Formula	Symmetry	System	Method	Remark	Result
the gas-phase dissociative electron attachment e⁻ + CuCl(NH2) → CuCl⁻ + NH2	-	-	PBE0-D3(BJ)//ωB97X-D3(BJ)	not checked against measurements; the double hybrid and the other functionals disagree	thermochemical threshold energy at 0 K 1.03 eV
NH$_2$/NH-terminated amorphous Si$_3$N$_4$ (4.3 NH$_2$/nm², 4.3 NH/nm²)	-	full inhibitor layer of CF3COOH (bound by CF3COOH + NH2* → C2O2F3* + NH3), in-plane cell area 1.16 nm², areal density of 3.4 molecules/nm²	ωB97M-V//r²SCAN+rVV10	r2SCAN+rVV10 missed its lab check on layers' densities and losses; one patch of a glass that a learned potential made; the slab has a lower form	mean reaction energy per molecule -0.68 eV; reaction energy of putting back the most weakly held molecule -0.43 eV
diamond cubic Si	#227	tantalum at an interstitial site (Ta$_{\mathrm{i}}$), spin state with total moment 2 μB for defect charge +1 and 1 μB for defect charge 0	DD-r²SCAN	the spin is unsure; such values missed their lab check	relaxation energy (charge +1, from the geometry of charge 0) 0.08 eV; Huang Rhys factor (charge +1, from the geometry of charge 0) 3.3; effective phonon energy (charge +1, along the +1/0 configuration coordinate) 24 meV; relaxation energy (charge 0, from the geometry of charge +1) 0.08 eV; Huang Rhys factor (charge 0, from the geometry of charge +1) 3.2; effective phonon energy (charge 0, along the +1/0 configuration coordinate) 25 meV
elementary step SiI$_3$OH* + * → SiI$_3$* + OH* on tetragonal MoSi$_2$(112) with Si termination	-	-	rev-vdW-DF2	this method missed its lab check; only an estimate, as no saddle converged; further bonds break past the saddle	activation barrier from the adsorbed reactant 0.10 eV; energy of the transition state relative to the gas-phase reactant -0.74 eV
Ag_3 on clean Ta-terminated θ-TaN(0001)	-	most stable flat-lying geometry	GGA-PBEsol	-	shortest Ag-Ag distance within the cluster 2.92 Å; shortest distance to a surface Ta atom 2.77 Å; net Bader charge on the cluster -1.09 e; net Hirshfeld spin moment on the cluster 0.0 μB; adhesion energy against the free cluster frozen in this shape (positive if bound) 7.68 eV
the reaction MoOCl* → MoO* + Cl* on Si-terminated Mo3Si(110)	-	-	harmonic transition-state theory on r²SCAN+rVV10//rev-vdW-DF2	the same calculation in rev-vdW-DF2 missed its lab check on barriers	log10 of the forward rate constant in s⁻¹ (200 °C) 2.0; log10 of the forward rate constant in s⁻¹ (300 °C) 3.8; log10 of the forward rate constant in s⁻¹ (400 °C) 5.1; log10 of the backward rate constant in s⁻¹ (300 °C, per site at unit coverages) 10.6
low quartz (O$_2$Si)	-	silicon self-interstitial (Si$_{\mathrm{i}}$), total magnetic moment 0 μB for q = +2 and 1 μB for q = +1, metastable configuration at q = +2	DD-r²SCAN	-	transition level above valence band (+2/+1) 5.35 eV; transition level below conduction band (+2/+1) 5.23 eV
amorphous Al$_2$O$_3$ with 7.2 OH groups/nm²	-	Hf atom (bonded to 4 Cl, and to 3 O of the surface) of intact adsorbed HfCl4, adsorption density 0.90 nm⁻²	HSE06 ΔSCF on r²SCAN+rVV10 geometries	its lab check passed, but had no case like this; one small patch, and a learned potential made the glass; the surface is metastable, as it has a lower form; its calibration, in a metal, may not carry over; a bond of the surface opens; less sure for a transition metal in a compound	core-level Hf 4f7/2 binding energy (from the vacuum level of the adsorbate-free surface, calibrated to one measured line) 22.40 eV
single Ta atom on freestanding monolayer h-BN with a tetravacancy (one N and its three nearest neighbours missing)	-	as-landed position, N$_{sheet}$ = 68 with PBC	HSE06+rVV10 on r²SCAN+rVV10 geometries	-	highest filled level relative to the vacuum (on the atom's side) -6.41 eV; lowest empty level relative to the vacuum (on the atom's side) -4.41 eV
non-crystalline Hf$_2$Si$_2$O$_5$N$_2$	-	reaction Si-O + H2O → Si-OH + H-O of one molecule with one Si-O bond, attack at the Si of one SiO3N1 unit, 1.59 Å bond taken as typical, leaving O shared by 2 Si with a bridging angle of 171°	PBE0-D3(BJ) on r²SCAN+rVV10 geometries	barely checked against measurements; a learned potential made the glass; other bonds change too; probably about 0.2 eV too low, to judge by coupled cluster on molecules; the search is unsure in glasses with a metal; the highest of 2 saddles; the attacked bond doesn't fully break; a higher saddle may lie on the way	transition-state energy (relative to the free gas and the empty glass) 1.13 eV
polar orthorhombic (Pca21) HfO2 with Lu on 3.12% of the cation sites and Ta on 3.12% of the cation sites	-	stress-free, one quasi-random Hf30LuTaO64 cell, single domain, axis 1 the long one and 3 along the polarization as counted from fluorite	r²SCAN	not checked against measurements	elastic constant C44 96 GPa; elastic constant C55 92 GPa; elastic constant C66 135 GPa
initially bare Si0.5Ge0.5(100), with buckled dimers (p(2×2)), after adsorbing 4.9 HCl per nm²	-	1.23 nm² cell	RPBE//r²SCAN+rVV10	a rebuilt layer, which a real surface needn't reach; one random arrangement of the alloy; r2SCAN+rVV10 missed its lab check on level shifts	shift of the vacuum level from the unmodified surface (against the potential deep in the slab) 0.39 eV
c-Ge (Fd-3m) at a substitutional Bi doping level of 6.8×10²⁰ cm⁻³ (atomic fraction 1.56%)	-	neutral dopants in a periodic supercell, undoped r2SCAN lattice parameters, without SOC, CBM taken at L	r²SCAN	the same calculation in HSE06 missed its lab check; the band edge that is followed isn't the host's outermost in this method	calculated change in the band gap on doping (between the host-like band edges) -0.036 eV
zircon-type HfO$_4$Si	-	silicon–hydrogen complex (Si$_{\mathrm{Hf}}$–H$_{\mathrm{i}}$), charge -1, C1 symmetry, local vibrational mode: the 2nd highest of 4, a bend or wag of H across its bond to Si, in a phonon gap	r²SCAN	-	share of the mode's kinetic energy (on the defect's H) 0.56; share of the mode's kinetic energy (on an O 1.67 Å from the defect's Si) 0.10; share of the mode's kinetic energy (on an O 1.66 Å from the defect's Si) 0.03; share of the mode's kinetic energy (on the defect's Si) 0.02; angle of the motion from the c axis (for the defect's H) 68 degrees
[AsO$_2$(HO$_2$)$_2$]⁻ + H$_2$O = [AsO$_2$(HO$_2$)$_2$(OH)]²⁻ + H⁺ (aqueous)	-	ligand, in any protonation state: peroxide	ωB97M-V/C-PCM//B3LYP-D4 with no outer waters and a literature proton hydration energy	the same calculation in ωB97M-V/SMD missed its lab check	pKa at 25 °C 12.6
Nb	#229	exchange of a solute Re atom with a neighboring Nb vacancy, jump distance 2.86 Å, fractional displacement (0.5, 0.5, 0.5)	RPBE	not checked against measurements	energy barrier 1.34 eV
cluster of 5 Rh atoms on graphene	-	unreacted with the surface	rev-vdW-DF2	the same calculation in r2SCAN+rVV10 missed its lab check	energy of the heaped or upright form less the flat-lying form -0.81 eV
strontium substituted on the hafnium site at the 180° domain wall on (100) in ferroelectric Pca2_1 HfO$_2$	-	with the tetragonal pattern reversed and the polar layers in register, charge -2, defect at (0, 0, 0) of the non-polar parent's cell, one defect per 51 Å² of wall	r²SCAN+rVV10	not checked against measurements; uncorrected for its images' field, which can attract the wall	binding energy to the wall (positive if they attract) 0.332 eV; size of its energy difference between the two domains 0.004 eV
the aqueous cleavage of the Si-Ge bond of Si(OSiH3)3-GeH3 (a cluster model of SiGe under its native oxide) by water	-	3 further explicit waters, in pure water, associative path	ωB97M-V/C-PCM//B3LYP-D4	this method missed its lab check; ωB97M-V's barriers for Ge and SiGe are far above those from measured etch rates	Gibbs energy barrier at 25 °C (largest rise from the reactants or any minimum reached first) 100.1 kJ/mol; log10 of the Eyring rate per bond in s⁻¹ (25 °C, in pure water) -4.7
bare W(110) surface	-	reaction HfCp2Me2 → Hf(C5H5)2Me* + Me* (HfCp2Me2 = bis(cyclopentadienyl)dimethylhafnium) at a full inhibitor layer of trimethoxy(propyl)silane (bound by Si(nPr)(OMe)3 → SiC5H13O2* + CH2O* + ½ H2; 2.0 per nm²), less one molecule per cell,, supercell area 1.48 nm², p$_{gas}$ = 10 Pa	transition-state theory on optB88-vdW//r²SCAN+rVV10	not checked against measurements; from a constrained structure, not a true saddle; the reference layer relaxed to a lower form; the true top may be higher; with estimated vibrations	Arrhenius activation energy of the reaction from the adsorbed state (250 °C) 1.29 eV; log10 of the rate constant of the reaction from the adsorbed state in s⁻¹ (250 °C) 0.7; log10 of the reverse rate constant in s⁻¹ (250 °C) 9.3; log10 of the forward rate per site in s⁻¹, ignoring the reverse reaction (250 °C) 0.5
low-density amorphous structure of InGaZnO$_4$ at 4.75 grams per cubic centimetre	-	In atom (neighbours O at 2.07, 2.14, 2.17 and 2.17 Å; nearest metal In at 3.02 Å; 2.03 Å from the defect) with the most spin in its sphere at an O vacancy (charge +1; the missing O was bonded to 3 In; nearest metals In at 2.0 Å, In at 2.2 Å, In at 2.3 Å, Ga at 3.3 Å and Ga at 3.7 Å)	r²SCAN	a learned potential made the glass; this form is never the stable one in HSE06	net s spin on the atom (in its PAW sphere) 0.086 electrons; net p spin on the atom (in its PAW sphere) 0.049 electrons; net d spin on the atom (in its PAW sphere) 0.012 electrons
bare WC(0001), ending in W	-	bis(ethylcyclopentadienyl)ruthenium adsorbed, 0.88 nm² supercell	rev-vdW-DF2//r²SCAN+rVV10	not checked against measurements; crowded by its periodic images; the adsorbed molecule has a nearly broken bond	molecular adsorption energy (negative if bound) -3.03 eV
Ru2Si	Pnma	-	rev-vdW-DF2	-	harmonic enthalpy of formation at 298 K -0.355 eV/atom
O vacancy with added S near the amorphous Al$_2$O$_3$/amorphous In$_3$GaZn$_2$O$_8$ interface	-	0.4 Å into the a-Al$_2$O$_3$ from interface 1	HISS	one site in one model; the same calculation in HSE06 missed its lab check	transition level above valence band of amorphous In3GaZn2O8 (+2/0) 2.24 eV